First-principles data

## Rh2PtSn4 (C2/m, no. 12)
r2SCAN meta-GGA results
shear elastic modulus: 40 GPa
Young's modulus of elasticity: 109 GPa

## NiAl2 (I4/mmm, no. 139), (101) facet, spin-paired calculation
r2SCAN meta-GGA results
WF: 4.5 eV